Simulation summary

Calculations on a Ga atom (bonded to 4 O; 2.63 Å from the defect) at interstitial H (charge +1; as a hydroxyl; nearest metals Ga at 2.3 Å, Ga at 2.6 Å, In at 2.7 Å, Zn at 3.0 Å and Ga at 3.2 Å) in In-Ga-Zn oxide (amorphous, 1:4:1 metal atomic ratio) with LAK on r²SCAN geometries (remark: such values missed their lab check; a learned potential made the glass) yield a ⁷¹Ga QCC (C_Q) of -25.4 MHz.

Calculations on Al(dmap)I2 adsorbed on Al-terminated Ni2Al3(10-11) (dmap: 1-dimethylamino-2-propoxide) with rev-vdW-DF2 (remark: this method missed its lab check; some starts fell apart, so it may be short-lived) yield an adsorbate binding energy (negative = attractive) of -2.09 eV and a formation energy, reference states Al(s), CH4(g), H2O(g), NH3(g), HI(g) and H2(g) of -1.30 eV.

Calculations on cluster of 4 Sn atoms on freestanding single-layer MoS2 with one S vacancy per 16 top-layer S sites (not reacted with the substrate) with r²SCAN+rVV10 (remark: this method missed its lab check; the program warned about an electronic state; the flat form isn't level) yield a flat-lying to heaped or upright conversion energy of 0.16 eV.

Calculations on the band of the O-H stretch of hydrogen-bonded OH bonded to Al and Hf (one mode per cell) at the reacting site after the step O-H* + Hf(NMe2)4 → O-Hf(NMe2)3* + HNMe2 on (10-10) surface of AlN with one OH group bonded to each outermost aluminum and one hydrogen atom to each outermost nitrogen (lateral cell size 0.9 nm²) with r²SCAN+rVV10 (remark: noisy force constants; the product may have lower forms) yield a bond-projected interatomic force constant in Cartesian coordinates of 43.0 eV/Å².

With r2SCAN meta-GGA, we obtain for an ordered substitutional alloy with Ni occupying 1/16 of the Mo sites in molybdenum (Im-3m, cubic) (charge-neutral Mo15Ni cell with Pm-3m symmetry, uniaxial tensile loading along [100], all other stress components relaxed to zero) a spacing of the Mo-Mo neighbours stretched most by the load at 0% strain in tension of 3.139 Å, a spacing of the Mo-Mo neighbours stretched most by the load at 1% strain in tension of 3.173 Å, a spacing of the Mo-Mo neighbours stretched most by the load at 2.5% strain in tension of 3.224 Å, a spacing of the Mo-Mo neighbours stretched most by the load at 5% strain in tension of 3.309 Å, a spacing of the Mo-Mo neighbours stretched most by the load at 7.5% strain in tension of 3.394 Å and a spacing of the Mo-Mo neighbours stretched most by the load at 10% strain in tension of 3.476 Å.

Calculations on the band of the Hf-O stretch of OH bonded to Hf (mixed with the Hf-O stretch of O bonded to Hf and Ti; Hf-O stretch of OH bonded to Hf and Ti; one mode per cell) at the reacting site after the step Hf-O-H* + TiCl4 → Hf-O-TiCl3* + HCl (earlier: HfCl4 binds at O-H and loses Cl as HCl, then H2O replaces the grafted group's Cl with OH, releasing HCl (three times)) on Q³ α-cristobalite SiO2(101) surface (4.9 SiOH nm⁻²) (lateral cell size 1.6 nm²) with rev-vdW-DF2 (remark: the product may have lower forms) yield a mean internuclear distance r of the bonds taking part in the stretch of 1.969 Å.

With HISS, we obtain for H at an interstitial site in amorphous Sn-Zn oxide (Sn:Zn = 1:1 at. ratio) (simulation cell of 155 atoms, sample ID 3, Fermi level at the conduction band bottom, energies vs. ½H2) (remark: a learned potential made the glass; not checked against measurements; includes a lasting rearrangement of the glass) a minimum E_form over sites (q = -1, hydroxyl next to 2 trapped electrons) of -0.97 eV.

Calculations on the phosphorus–germanium complex (P_Si–Ge_Si) in β-silicon nitride (P63/m, hexagonal) (net magnetization 1 μB (q = -2), 0 μB (q = -3)) with HISS (remark: it has rearranged away from the named sites; one charge is never the lowest (negative U); the pair isn't bound at some charges; such values missed their lab check) yield a vertical excitation energy from the defect level to the CBM, initial charge state -3 of 2.82 eV, a vertical photoluminescence energy for hole capture at charge -3 of 3.80 eV and a vertical optical ionization energy, hole to the valence band, initial charge state -2 of 6.59 eV.

With HSE06 hybrid DFT, we obtain for the vacancy–barium complex (v_O–Ba_Hf) in monoclinic hafnium oxide (O sublattice position coordinated by 3 Hf atoms, mean separation 2.08 Å, total spin magnetization 1 μB (charge state +1), 0 μB (charge state 0)) (remark: one charge is never the lowest (negative U); from an extrapolated curve; such values missed their lab check) a relaxation energy in charge state +1, from the equilibrium geometry of charge state 0 of 1.03 eV and a Huang-Rhys parameter for charge state +1, from the relaxed geometry of charge state 0 of 29.

With r²SCAN+rVV10//rev-vdW-DF2, we obtain for Ir(CH2CHCH2)(CO)3 adsorbed on Ir(211) with a precoverage of 2.2 CH2CHCH2 nm⁻² (simulation cell of 1.82 nm² in the surface plane) (remark: the same calculation in rev-vdW-DF2 missed its lab check on clean surfaces; it may split as it lands; an adsorbed state may be short-lived) a change in E_ads with respect to the pristine surface (positive = less strongly bound) of 0.77 eV.

With r²SCAN+rVV10//rev-vdW-DF2, we obtain for the reaction AlH(N(CH3)3)* → AlH* + N(CH3)3* on Al-terminated D023-ZrAl3(110) (remark: the same calculation in rev-vdW-DF2 missed its lab check) an energy barrier for the surface reaction from the adsorbed initial state of 0.79 eV.

With PBEsol ΔSCF on r²SCAN geometries, we obtain for Mg on Ti's site next to interstitial H in rutile TiO2 (P42/mnm) (charge -1, atom: Mg with 6 O at 2.02 to 2.07 Å, part of the defect) (remark: such values missed their lab check, which had only other elements; the frozen core may make Mg's shifts 10 to 20% too large) a ΔE_B(Mg 2p) relative to Mg_Ti (q = -2) of 0.02 eV.

With LAK with a full core hole on r²SCAN geometries, we obtain for an O atom (neighbours Ga at 1.78 Å (which has 4 O), In at 2.05 Å (5 O), In at 2.18 Å (6 O)) in amorphous In-Ga-Zn oxide (In:Ga:Zn = 2:3:1) (defect-free, quenched sample 5, 1 eV broadening, energy scale calibrated to ZnO's measured peak) (remark: such values missed their lab check; a learned potential made the glass) an oxygen K-edge XAS onset (0.25 Mb cross-section threshold) of 531.92 eV, an O K-edge XAS centroid (528–548 eV) of 538.47 eV, a position of the 1st of 3 absorption peaks at the O K edge of 533.4 eV, an energy of the 2nd of 3 maxima in the oxygen K-edge X-ray absorption spectrum of 537.9 eV and an O K-edge absorption peak energy (3rd of 3 peaks) of 540.1 eV.

Calculations on the zinc–zinc complex (Zn_Si–Zn_Si) in diamond cubic silicon (Fd-3m, cubic) (net magnetization 2 μB (q = 0), 1 μB (q = -1)) with HISS (remark: the spin is unsure; such values missed their lab check) yield an E_em for electron capture at q = 0 (vertical, if radiative) of 0.96 eV, a vertical excitation energy from the defect level to the CBM, initial charge state -1 of 1.11 eV, a vertical photoluminescence energy for hole capture at charge -1 of 0.31 eV and a vertical optical ionization energy, hole to the valence band, initial charge state 0 of 0.46 eV.

With binary-encounter-Bethe (BEB) theory on G0W0 levels//ωB97X-D3(BJ), we obtain for gaseous BeMe2 (name: dimethylberyllium) (remark: not checked against measurements) an electron kinetic energy at the ionisation cross-section peak (E_peak) of 68 eV.

With HSE06 hybrid DFT, we obtain for a substitutional ruthenium impurity at the aluminum site (Ru_Al) in tetragonal ordered Ga0.5Al0.5Sb (P-4m2, tetragonal) (alloy with ordered site occupancies) (remark: a charge may not be stable) a minimum stable charge state of -2 e.

With rev-vdW-DF2, we obtain for chd adsorbed on Rh(111) precovered with 1.9 (Cp) per nm² (1.57 nm² cell, chd: 1,3-cyclohexadiene) a sum of net atomic Bader charges over the adsorbate of -0.24 e, a Δφ on adsorption of -0.21 eV and a maximum harmonic vibrational wavenumber of the adsorbate of 3006 cm⁻¹.

With r²SCAN+rVV10 on rescaled PBEsol geometries, we obtain for adsorbed I* on the (0001) facet of hexagonal ruthenium (P63/mmc, hexagonal) (I adsorbed in an fcc hollow at the close-packed B-type step ({111}-like microfacet) and coordinated to 2 edge and 1 terrace Ru, one adsorbate per 8.1 Å of step, unreconstructed stepped (01-19) surface, alternating A- and B-type steps, average terrace width 10.5 Å) (remark: not checked against measurements) a relative energy ΔE with respect to the most favorable terrace site of -0.16 eV.

Calculations on gaseous MnCpF (name: (cyclopentadienyl)fluoromanganese) with CCSD(T)//ωB97X-D3(BJ) (remark: not checked against measurements) yield a vertical ionisation energy (VIE) of 8.57 eV.

With rev-vdW-DF2//r²SCAN+rVV10, we obtain for the reaction SiH3* + H* → SiH4(g) (recombinative desorption) at an adatom and the nearest rest atom (N-SiH3 and In-H) on otherwise H-covered InN(0001)-(2×2) N-adatom surface (1.30 nm² slab cell) (remark: r2SCAN+rVV10 missed its lab check on barriers; a structure isn't fully relaxed; the reference surface relaxed to a lower form) an overall energy barrier including desorption (largest rise from any state to a later one) of 2.85 eV.

Calculations on (100) cleavage through a layer of substitutional Al on Fe sites in cubic iron (Im-3m, cubic) (1 Al per 4 primitive in-plane unit cells (planar density 3.22 × 10¹⁴ cm⁻²), electrically neutral cell, fracture plane between layers initially 1.39 Å apart) with RPBE on rescaled PBEsol geometries (remark: the same calculation in PBEsol missed its lab check) yield a relaxed ΔW_sep per Al atom (bulk-to-surface E_seg, negative if embrittling) of -0.64 eV and a change in relaxed work of separation ΔW_sep/W_sep,0 relative to the pure crystal of -7.1 %.

Calculations on Cl on O's site in monoclinic ZrO2 (P21/c) (on the O site with 3 Zr neighbours at a mean 2.09 Å, net spin 0 μB at charge +1 and 1 μB at charge 0) with HSE06 hybrid DFT (remark: from an extrapolated curve; such values missed their lab check) yield a relaxation energy in charge state 0, from the equilibrium geometry of charge state +1 of 0.71 eV and a Huang-Rhys parameter for charge state 0, from the relaxed geometry of charge state +1 of 15.

Calculations on a Cl atom (in Cl2P; bonded to P; one of 2 alike) of reacted PCl3 (split into Cl2P (on Ge) and Cl (on Ge)) on clean Ge(100)-p(2×2) with buckled dimers (surface coverage 0.78 nm⁻²) with r²SCAN ΔSCF on r²SCAN+rVV10 geometries (remark: not checked against measurements; other products may be lower; less sure, as electrons probably drifted into a level that the hole pulls down) yield a Cl 2p3/2 core-level shift (CLS) from the line of Cl bound to P in gas-phase PCl3 of -2.19 eV and a final-state contribution to the Cl 2p3/2 core-level shift relative to Cl bonded to P in gas-phase PCl3 of -2.06 eV.

With ωB97X-D3(BJ), we obtain for the TS for the homogeneous vapor-phase exchange of ligands that converts RuHF4 and SiH4 into RuH2F3 and SiH3F (quartet PES) a magnitude of the imaginary vibrational frequency of 221 cm⁻¹, a length of the additional Ru-Si bond between the two reactants of 2.97 Å, a MBO of the extra Ru–Si bond between the two reactants of 0.20, an overall charge on the first reactant's atoms by Hirshfeld (stockholder) partitioning of -0.06 e and a net unpaired spin population on the atoms from the first reactant of 2.76.

Calculations on P on Si's site next to Ti on Hf's site in HfSiO4 (I41/amd) (charge -3, spin 1, about C1 symmetry, nucleus: Ti with 7 O at 2.10 to 2.44 Å, part of the defect and with the most spin) with r²SCAN on HSE06 geometries (remark: not checked against measurements) yield a C_Q(⁴⁷Ti) of 45.5 MHz.

With DFT-LDA, we obtain for parallel bilayer GaS sliding from the AbbA BccB to the AbbA CaaC configuration (at 1 GPa vertical pressure, sites listed from the bottom up, capitals for anions) (remark: not checked against measurements) a lattice constant (fixed at the monolayer value) of 3.532 Å, a change in the vacuum-to-vacuum electric potential difference, top minus bottom of 65.1 mV, a 2D ferroelectric polarization (half the magnitude of the out-of-plane dipole change per area on switching) of 0.288 pC/m, a barrier height along the sliding path of 21.92 meV per unit cell, an interlayer slip barrier per unit interface area of 2.028 meV Å⁻² and a max. interlayer shear stress of 504 MPa.

With HSE06 + transition-state theory with r²SCAN prefactors, we obtain for interstitial hydrogen in amorphous indium tin zinc oxide (In:Sn:Zn = 3:1:2) (sample #2, 145 atoms) (remark: a learned potential made the glass; the activation energy is too high, to judge by measurements on In-Ga-Zn oxides) an E_a of defect diffusion in charge state +1, 100–400 °C of 0.95 eV and a common logarithm of the pre-exponential diffusion constant D₀ in cm² s⁻¹, charge state +1, 100 to 400 °C of -2.2.

Calculations on aqueous H2O2 oxidation, with HF participating, of the Ge–Si bond in a cluster mimicking SiGe (GeH(SiH3)(OH)-SiH3) (3 additional explicit waters, 1 M preassociated etchant, alternative (not the lowest) path, multistep oxidation) with ωB97M-V/SMD//B3LYP-D4 (remark: this method missed its lab check; ωB97M-V's barriers for Ge and SiGe are far above those from measured etch rates) yield an effective activation Gibbs energy at 25 °C (maximum rise above the lowest preceding minimum, reactants included) of 82.6 kJ mol⁻¹.

With r²SCAN with semicore states, we obtain for an O atom (bonded to 1 In and 2 Ga at 1.79 to 2.12 Å) (the higher in coupling of 2 such) in In-Ga-Zn oxide (amorphous, 3:2:1 metal atomic ratio) (quenched sample no. 4, free of defects) (remark: such values missed their lab check; a learned potential made the glass) a ¹⁷O NMR quadrupolar coupling parameter C_Q of 6.47 MHz.

Calculations on one Ar atom in amorphous Y2Si2O7 with r²SCAN on r²SCAN+rVV10 geometries (remark: not checked against measurements; a learned potential made the glass) yield an E_sol (most stable site, vs. free gas, < 0 if bound, median of 5 cells) of 0.75 eV.

Calculations on the silicon–aluminum complex (Si_C–Al_Si) in 4H-silicon carbide (on the quasi-cubic site of C and the quasi-cubic site of Si, net spin 1 μB at charge 0 and 0 μB at charge -1) with HISS (remark: the pair isn't bound at some charges; from an extrapolated curve; such barriers missed their lab check, and real ones can be far lower) yield a classical barrier for hole capture at charge state -1 (configuration-coordinate diagram) of 1.19 eV.

With LAK on r²SCAN geometries, we obtain for an O atom (bonded to 2 In and 1 Ga at 1.81 to 2.17 Å) in amorphous In-Ga-O with In:Ga = 2:1 (quenched sample no. 5, free of defects) (remark: such values missed their lab check; a learned potential made the glass) a ¹⁷O NMR quadrupolar coupling parameter C_Q of 2.81 MHz.